Computed values

Calculations on BaSn2Bi [Cm] with r2SCAN+rVV10 yield a bulk modulus K of 34 GPa.
With DFT (r2SCAN), we obtain for CaMn4Se8 [R-3m] a ⟨q_Bader⟩(Ca) of 1.51 e, a ⟨q_Bader⟩(Mn) of 1.20 e and a ⟨q_Bader⟩(Se) of -0.79 e.
Calculations on HfTiMoRh [P4mm] with DFT (r2SCAN) yield an ε2^inter(0.5 eV) of 81, an ε2^inter(0.75 eV) of 65, an ε2^inter(1 eV) of 51, an ε2^inter(1.25 eV) of 36, an ε2^inter(1.5 eV) of 29 and an ε2^inter(2 eV) of 24.
With DFT (r2SCAN), we obtain for VWPt4 [P4/mmm] an avg. Bader vol. (V) of 9.4 Å3, an avg. Bader vol. (W) of 12.8 Å3 and an avg. Bader vol. (Pt) of 16.9 Å3.
With DFT (r2SCAN), we obtain for Zr6MoZn5 [Cmmm] a closest Zr–Zn contact distance of 2.85 Å and a closest Zr–Mo contact distance of 2.86 Å.
With DFT (r2SCAN), we obtain for Sr3IrC4 [C2/m] an elastic stiffness C11 of 146 GPa, an elastic stiffness C12 of 8.4 GPa, an elastic stiffness C13 of 59.1 GPa, an elastic stiffness C22 of 99.0 GPa, an elastic stiffness C23 of 38.9 GPa and an elastic stiffness C33 of 90.0 GPa.
With r2SCAN+rVV10, we obtain for NaSnP [P3m1] a cell volume per atom of 25.3 A^3/atom.
Calculations on KLiZnP2O7 [Pmc21] with r2SCAN shifted to the HSE06 gap yield a static index of refraction (electronic only) of 1.55, an electronic contribution to the dielectric constant of 2.41, a refractive index n (λ = 589 nm) of 1.56, a double refraction at long wavelengths of 0.008, a birefringence at a wavelength of 589 nm of 0.008 and an Abbe's number of 77.
With hybrid DFT (HSE06), we obtain for Mn4O7F [P21] a theoretical lowest direct bandgap of 0.34 eV.
With DFT (r2SCAN), we obtain for La2MgPt4Zn3 [P-4m2] a real dielectric function ε1(633 nm) of -5.7 and an absorptive part ε2 of the complex permittivity for 633 nm light of 14.
With DFT (r2SCAN), we obtain for Sr4Zn3Si5 [P-6m2] a reflectivity at 450 nm of 38 %, a reflectivity at 550 nm of 39 %, a reflectivity at 633 nm of 46 % and a reflectivity at 650 nm of 47 %.
With r2SCAN+rVV10 shifted to the HSE06 gap, we obtain for Sn2(BF4)F3 [Pnma] a direct-transition absorption onset at α = 1 × 10⁴ cm⁻¹ of 5.44 eV, a theoretical onset energy in excess of the band gap Eg of 0.03 eV, a direct-transition absorption onset at α = 10 × 10⁴ cm⁻¹ of 5.70 eV, a 589 nm absorption coefficient due to k-conserving transitions of 0.00 per μm and a maximum theoretical PV efficiency for a 0.5-micrometer-thick absorber (direct absorption only) of 0.0 %.
Calculations on Ti3GaN [P4/mbm] with DFT (r2SCAN) yield a N_3d(EF) of Ti in states/(eV·Ti atom) of 0.85, a N_4s(EF) of Ga in states/(eV·Ga atom) of 0.015, a N_4p(EF) of Ga in states/(eV·Ga atom) of 0.14 and a N_2p(EF) of N in states/(eV·N atom) of 0.055.
With r2SCAN+U, we obtain for Fe6OF11 [Amm2] a ∂Eg/∂p of -8.4 meV/GPa, a theoretical hydrostatic deformation potential of the gap (dE_g/dlnV) of 0.96 eV, a d ln μ/d ln V of the magnetic moment μ of 0.08 and a bulk modulus B of 114 GPa.
Calculations on Ho2Ni2In [Cmmm] with DFT (r2SCAN) yield an ε2^inter(3 eV) of 11 and an ε2^inter(5 eV) of 7.0.
Calculations on C2H10F7N2Ta [C2/c] with r2SCAN+rVV10 yield a bulk modulus K of 24 GPa.